Calculated properties

According to PBE+D4, a two-dimensional crystal of Sb2Se3 [Pnma] (1 layer thick) has an electron affinity of 4.34 eV. Measurements on Sb2Se3 (Pnma) find an electron affinity of 4.15 eV.

According to PBE+D3(BJ), a sheet of CdCl2-type CdBr2 [R-3m] (1 layer) has a cleavage energy of 0.20 J/m².

According to PBEsol, a neutral ruthenium vacancy (VRu) in RuNi [R-3m] (32 atoms/cell) has a density of states within about 0.4 eV of the Fermi level of 1.461 states/eV per atom.

At the r²SCAN level, Ca3ZnF8 [Pm-3m] shows a volume of 12.6 Å³ per atom.

According to r²SCAN+D3(BJ), As substituting for S (site 4 of 6) in PdTiMoS6 [Cm] (1 in 18) has a substitution energy of 1.23 eV.

At the PBE level, the (010) surface of WMn2B4 [Immm] (7.7 Å film) shows a mean distance to the nearest neighbour of 1.952 Å, a distance between the film's outermost nuclei of 6.300 Å and a shortest distance between two atoms of 1.755 Å.

At the revTPSS level, the (11-20) surface of InGaAlAs3 [P3m1] (8.2 Å thick) (remark: doubtful: it includes the strain energy of another functional's geometry) shows a surface energy of 0.54 J/m².

According to PET-OMat-S (machine-learned potential), NaLi6Sc [R-3m] has a volume of 22.1 Å³ per atom.

According to AM05, L12 Ni3Pt (remark: doubtful: it includes the strain energy of another functional's geometry) has an energy of mixing from Ni and Pt in the Fm-3m structure of -58.20 meV/atom.

According to PBE+D3(BJ), chlorine substituting for selenium (ClSe) in beta-InSe (1 out of 16) has a lattice constant a of 4.041 Å, a lattice constant c of 16.82 Å, a mean distance from the doped site to its 3 nearest neighbours of 2.754 Å and a change in volume per atom of 0.195 %.

At the PBEsol level, nickel substituting for lithium (NiLi) in LiBC5 [Amm2] (25% Ni-doped) shows a density of states within about 0.4 eV of the Fermi level of 0.117 states/eV per atom, a spin polarisation near the Fermi level of -31.54 %, a net spin moment of the cell of 0.526 μB and a largest spin moment on one atom of 0.400 μB.

At the r²SCAN level, Ti2Mo5 [C2/m] shows a computed band gap of 0.00 eV.